Computed values

We ran DFT-r2SCAN on Pt2VW (P4/mmm, No. 123) and found that its formation energy is -0.39 eV/atom.
When Be9Ni8Y2 (R-3m, No. 166) is calculated with DFT-r2SCAN, the formation energy is -0.31 eV/atom.
When S3Ta2 (P-31m, No. 162) is calculated with DFT-r2SCAN, the formation energy is -1.19 eV/atom.
We ran DFT-HSE06 on O4TaTl (Pnc2, No. 30) and found that its formation energy is -1.95 eV/atom.
We ran r2SCAN+rVV10 on NbS4Ti (C2/m, No. 12) and found that its formation energy is -1.35 eV/atom.
When AlAs2BaLi (I-4m2, No. 119) is calculated with DFT-r2SCAN, the formation energy is -1.06 eV/atom.
When Nb3Sb2Te5 (I-43m, No. 217) is calculated with DFT-PBE, the formation energy is -0.40 eV/atom.
When InSc (Pm-3m, No. 221) is calculated with DFT-PBE, the formation energy is -0.42 eV/atom.